{"compound": "Cd2 Hg1 S6 Zn3", "space_group": "No. 6", "method": "DFT (PBEsol)", "E_form [eV per atom]": -0.63}
{"compound": "Al4Te2SeS", "system": "sheet", "method": "revPBE+D3", "remark": "doubtful: it includes the strain energy of another functional's geometry", "E_form [eV per atom]": -0.48}
{"compound": "Rh1 Ti1", "space_group": "No. 187", "method": "PET-MAD-S 1.6 (machine-learned potential)", "E_form [eV per atom]": -0.58, "experimental value": "Rh1 Ti1 (phase not stated): formation enthalpy = -143 kJ/mol (calorimetry at 1400 K, high-temperature mixing calorimetry)"}
{"compound": "Al2 Co1 Ru1", "space_group": "No. 123", "method": "DFT (PBEsol)", "E_form [eV per atom]": -0.60}